DFT results

Crystal  Symmetry  Case  Functional  Result  measured
AuInI4  R-3m  -  PBE+D3(BJ)  enthalpy of formation -0.5 eV/atom  -
PbSiP2  P3m1, No. 156  (0001) biaxial strain, ε = -0.8%  PBE+D3(BJ)  unit cell dimension a 3.691 Å; c-axis lattice parameter 8.490 Å; mass density 4.928 g/cm^3; average distance from each atom to its closest neighbor 2.342 Å; shortest Pb nearest-neighbour distance 2.625 Å; maximum first-shell bond length around lead 2.625 Å  -
Cs2InTiH6  Fm-3m, No. 225  -  MACE-MPA-0 (machine-learned potential)  G_VRH 17.81 GPa; aggregate Young's modulus Y (VRH) 42.39 GPa; elastic constant C11 53.02 GPa; elastic constant C12 7.67 GPa; elastic constant C44 15.15 GPa; polycrystalline Poisson's ratio ν (Hill average) 0.190  -
TiNbSi2  R-3m, No. 166  -  PBEsol  in-plane ρλ product 12.31 10⁻¹⁶ Ω m²; ρλ product along [001] 18.21 10⁻¹⁶ Ω m²  -
ReMoO6  P4mm, No. 99  -  PET-OMAD-S (machine-learned potential)  elastic constant C44 67.31 GPa; polycrystalline Poisson's ratio ν (Hill average) 0.288; polycrystalline longitudinal elastic wave velocity vl 7.941 km s⁻¹; polycrystalline transverse sound velocity 4.332 km s⁻¹; ΘD (elastic) 605.7 K  -
AgAuMn2F6  P-1  -  PBE+U  unit cell dimension a 5.898 Å; b 5.989 Å; c-axis lattice parameter 8.277 Å  -
SrRuO3  Imma, No. 74  (001) biaxial strain, ε = +0.75%  PBE  unit cell dimension a 5.609 Å; b 7.935 Å; c-axis lattice parameter 5.625 Å; mass density 6.279 g/cm^3; average distance from each atom to its closest neighbor 2.103 Å; shortest Ru nearest-neighbour distance 2.007 Å  unstrained SrRuO3 (orthorhombic, Pnma): density = 6.484 g/cm³
Ga4AsSb3  R3m  +3% biaxial strain in the (0001) plane  PBE+D3(BJ)  V/N 29 A^3/atom  -
SnGe3Se4  Pm, No. 6  +3.38% [010]/[001] shear strain  LDA  harmonic average of the effective mass of holes over crystal directions 0.352 m_0; elastic strain energy 1.114 meV atom⁻¹; shear stress 0.467 GPa  -
K2CuAs  Cmcm  at 1.5 GPa  r2SCAN+D3(BJ)  CBM effective mass 0.40 m_0  -
WO3  P-421m, No. 113  -  HSE06@PBE  calculated energy gap 2.8 eV  WO3 (phase not stated): band gap = 2.7 eV (indirect, approximate)
TiTaSi  Ima2  -  MACE-MPA-0 (machine-learned potential)  enthalpy of formation -0.6 eV/atom  -